DFT results

[r2SCAN+U+rVV10] SnMoCl6 [P2]: magnetic moment = 0.00 μB per atom
[r2SCAN+rVV10] Y3AlC3 [Pmma]: formation energy = -0.53 eV per atom
[DFT-PBE] α-aluminum arsenate: computed least direct gap = 4.05 eV
[r2SCAN+rVV10] In(OH)F2 [Cc]: density = 5.09 g/cm³, energy above competing phases = -13 meV/atom, cohesive energy = 4.11 eV/atom
[a test of r2SCAN's magnetic order (no splitting calculated)] Li2OsO4 [I4_1md]: mean altermagnetic splitting in HSE06 = 0.000 eV
[r2SCAN+rVV10] MnCr2O8 [P-3]: computed band gap = 1.77 eV
[r2SCAN+U] Bi2MnFeO6 [P1]: density = 8.24 g/cm³, energy above competing phases = 29 meV/atom
[r2SCAN+U] Ag3V2F14 [P-1]: density = 4.02 g/cm³, energy above competing phases = 23 meV/atom
[DFT (r2SCAN)] Sc3BN [Cmcm]: shear modulus = 85.7 GPa, Young's modulus = 209 GPa
[DFT-PBEsol] CoCrTe [F-43m]: formation energy = 0.11 eV per atom
[DFT-PBE] Cr6Be7 [R-3m]: largest atomic moment = 0.78 μB, magnetisation = 0.00 T, size of the spin polarisation at Fermi level = 0.0 %, lead of parallel spins over the best other order = -2 meV per magnetic atom
[DFT (r2SCAN)] LaPtAl [P-62m]: density = 9.15 g/cm³, energy above competing phases = 13 meV/atom, cohesive energy = 5.51 eV/atom, states at Fermi level = 0.64 per eV per atom